BaZnGe (P6₃/mmc, hexagonal), +0.8% biaxial strain parallel to (0001) by HSE06 (remark: without LO-TO splitting) => top optical phonon 186 cm⁻¹
TiRhCuSn (F-43m, cubic) by MACE-MPA-0 (machine-learned potential) => energy of formation -0.44 eV per atom
Mo2IrRh (Pmm2) by PBEsol => lowest optical phonon at the zone centre (negative if imaginary) 94.12 cm⁻¹, electron-phonon coupling constant λ 0.470, electrons' mean free path at 300 K 7.108 nm
Mg5TiAl2 (C222) by PBEsol+SOC => density of states within about 0.2 eV of the Fermi level 0.719 states/eV per atom, largest spin moment on one atom 0.683 μB, largest orbital moment on one atom, in size 0.013 μB